{"compound": "V4NbN5", "space_group": "R-3m", "method": "r2SCAN", "density of states within about 0.2 eV of the Fermi level [states/eV per atom]": 0.758}
{"compound": "Hf₃O", "space_group": "#149", "method": "PBE", "density of states within about 0.4 eV of the Fermi level [states/eV per atom]": 0.456}
{"compound": "Ga₂S₂Se", "space_group": "#164", "system": "at a pressure of 1.5 GPa", "method": "rVV10", "density of states within about 0.2 eV of the Fermi level [states/eV per atom]": 0.536}
{"compound": "Li4TeSeO8", "space_group": "Amm2", "system": "+1.5% biaxial strain in the (001) plane", "method": "SCAN", "calculated band gap [eV]": 3.00}
{"compound": "Nb₃Ru₆Co₂Ni", "space_group": "#25", "method": "PBE", "energy of formation [eV/atom]": -0.17}
{"compound": "HfF₂I₂", "space_group": "#65", "system": "ε_[100] = +1.6%, uniaxial", "method": "PBE+D3(BJ)", "volume [Å³/atom]": 31.3}
{"compound": "Cd2Bi", "space_group": "P63/mmc", "method": "PBE", "calculated band gap [eV]": 0.00}
{"compound": "Mo₃TlN", "space_group": "#221", "system": "cell parameters taken from Ti₃TlN", "method": "PBEsol", "density of states within about 0.2 eV of the Fermi level [states/eV per atom]": 0.628}
{"compound": "SiO2", "space_group": "Pccn", "system": "+2% biaxial strain in the (100) plane", "lab value": "unstrained SiO2 (α-tridymite): density 2.27 g/cm³ (298 K)", "method": "r2SCAN", "lattice constant a [Å]": 4.628, "lattice constant b [Å]": 8.226, "lattice constant c [Å]": 8.760, "density [g/cm³]": 2.393, "mean distance to the nearest neighbour [Å]": 1.617, "shortest distance from Si to its first shell of neighbours [Å]": 1.613}
{"compound": "CaZrO2I2", "space_group": "P4mm", "system": "at 0.5 GPa", "method": "PBEsol", "calculated smallest direct gap [eV]": 2.255}
{"compound": "SnZnTe₂", "system": "nanosheet, -1.5% in-plane biaxial strain", "method": "PET-MAD-S 1.6 (machine-learned potential)", "remark": "without LO-TO splitting", "top optical phonon [cm-1]": 216}
{"compound": "BaSiO₃ (barium metasilicate)", "space_group": "#38", "method": "PBE", "elastic Debye temperature [K]": 432.0}